Simulation summary

DFT (r2SCAN) run on Y₃Sc₂Mg₂ [No. 65] finished: Mg quadrupolar coupling constant CQ (absolute value) = 4.49 MHz, frequency of the uppermost Mg NQR line = 1.24 MHz